First-principles data

At the hybrid DFT (HSE06) level, LaAl(BO3)2 (space group R-3, No. 148) shows a theoretical band gap E_g of 7.09 eV.

At the r2SCANh level, Cu15PdGa16Se16S15I (space group P1, No. 1) shows a theoretical band gap E_g of 1.44 eV.

According to hybrid DFT (HSE06), Li13ScHf5N12 (space group P31m) has a theoretical band gap E_g of 2.49 eV.

At the hybrid DFT (HSE06) level, Bi14SnTcAs8S12 (space group P3m1, No. 156) shows a theoretical band gap E_g of 0.83 eV.

According to hybrid DFT (HSE06), BiCl3 (space group P6_3/mmc, No. 194) has a theoretical band gap E_g of 4.12 eV.

At the hybrid DFT (HSE06) level, In7AlAs8 (space group P3m1) shows a theoretical band gap E_g of 0.73 eV.

At the DFT (r2SCAN) level, Tl2Si2O7 (space group C2/m, No. 12) shows a theoretical band gap E_g of 1.61 eV.

At the DFT (r2SCAN) level, NaBa3Cu5Ag (space group P2_1/m, No. 11) shows a theoretical band gap E_g of 0.00 eV.

At the hybrid DFT (HSE06) level, Na2LiNbSi4O12 (space group P2_1, No. 4) shows a theoretical band gap E_g of 6.01 eV.

According to r2SCAN+U, KFeGe2SiO8 (space group P-1, No. 2) has a theoretical band gap E_g of 3.70 eV.

At the DFT (r2SCAN) level, Rb2Hf9N12 (space group P31m, No. 157) shows a theoretical band gap E_g of 0.00 eV.

At the hybrid DFT (HSE06) level, Ca3Y2Te6 (space group C2/m, No. 12) shows a theoretical band gap E_g of 1.70 eV.

At the hybrid DFT (HSE06) level, CsY2CuSe4 (space group Cmcm, No. 63) shows a theoretical band gap E_g of 1.84 eV.

According to DFT (r2SCAN), Hf2(CN2)N2 (space group P-3m1, No. 164) has a theoretical band gap E_g of 2.81 eV.

According to PBE0, Ba7Ca8Ni(O2)16 (space group P1, No. 1) has a theoretical band gap E_g of 4.52 eV.

At the r2SCAN+rVV10 level, CuCrO4 (space group P2_1/m, No. 11) shows a theoretical band gap E_g of 0.79 eV.

At the DFT (r2SCAN) level, Fe3PdAl4 (space group P4/mmm, No. 123) shows a theoretical band gap E_g of 0.00 eV.

According to hybrid DFT (HSE06), Ho2YbN2 (space group P-3m1, No. 164) (remark: 4f levels left out) has a theoretical band gap E_g of 0.25 eV.

According to hybrid DFT (HSE06), Li4Zn2GaVS8 (space group C2, No. 5) has a theoretical band gap E_g of 2.01 eV.

According to hybrid DFT (HSE06), LiCu3SiTe2Se2 (space group Pnma, No. 62) has a theoretical band gap E_g of 1.36 eV.

According to r2SCAN+rVV10, Ba4Sb2S (space group I-42d) has a theoretical band gap E_g of 1.16 eV.

At the DFT-PBEsol level, Ca2Th3Ge3 (space group P63/mcm) shows a theoretical band gap E_g of 0.00 eV.

According to hybrid DFT (HSE06), TiSnB2O3N2 (space group P312, No. 149) has a theoretical band gap E_g of 3.27 eV.

At the hybrid DFT (HSE06) level, graţianite (Bi2MnS4) shows a theoretical band gap E_g of 1.82 eV.

At the HSE06+D3 level, NiMo13S26 (space group R3, No. 146) shows a theoretical band gap E_g of 1.11 eV.

At the hybrid DFT (HSE06) level, CdCm2Se4 (space group Fd-3m, No. 227) shows a theoretical band gap E_g of 1.26 eV.

According to hybrid DFT (HSE06), In3N (space group Pm-3m, No. 221) has a theoretical band gap E_g of 0.00 eV.

At the hybrid DFT (HSE06) level, KNbTe2 (space group P6_3/mmc, No. 194) shows a theoretical band gap E_g of 0.97 eV.

At the HSE06+D3 level, TlDySe2 (space group R-3m, No. 166) (remark: 4f levels left out) shows a theoretical band gap E_g of 1.54 eV.

At the r2SCANh level, NaCa5Cu6P5Te (space group Cm, No. 8) shows a theoretical band gap E_g of 0.72 eV.

According to hybrid DFT (HSE06), Li3Bi (space group Pm-3m, No. 221) has a theoretical band gap E_g of 1.84 eV. As measured, Li3Bi (Fm-3m) has a band gap of 0.7 eV (thermal gap).

According to DFT (r2SCAN), Ta3Fe5Be2 (space group P4/mbm, No. 127) has a theoretical band gap E_g of 0.00 eV.